Simulation summary

restructured C54 TiSi2(001) with 11.5 O nm⁻² adsorbed on the initially bare surface, 1.57 nm² cell / r2SCAN+rVV10 (remark: a rebuilt layer, which a real surface needn't reach; from a provisional projection; r2SCAN+rVV10's magnetism here may be an artefact) / mean ICOHP before surface modification of the Ti–Si and Ti–Ti backbonds that stay unbroken (surface Ti that binds 1 of the added O atoms): -1.54 eV / average ICOHP of intact back bonds to Si and Ti after modification, for surface Ti bonded to 1 added O: -1.49 eV